## Cu4MgSc5 in P4/m
DFT-r2SCAN results
V/N: 18.5 Å³ per atom

## Li2AgMg2In3S8 in P-4
DFT-r2SCAN results
magnetization M: 0.00 μB/atom

## Zr3TeSe in I4mm
r2SCAN+rVV10 results
V/N: 23.4 Å³ per atom

## Fe2Mn2BSbAs in P4/m
DFT-r2SCAN results
incompressibility: 106 GPa

## Ga2SiO3 in P4/n
DFT-r2SCAN results
ΔEf: -1.94 eV atom⁻¹

## β-BaB4O7
DFT-r2SCAN results
ΔEf: -2.81 eV atom⁻¹

## As2O5 in P21/c
DFT-r2SCAN results
magnetization M: 0.00 μB/atom

## Fe16Rb4GeAsTe14 in Cm
DFT-r2SCAN results
remark: the magnetic order is undecided
magnetization M: 0.03 μB/atom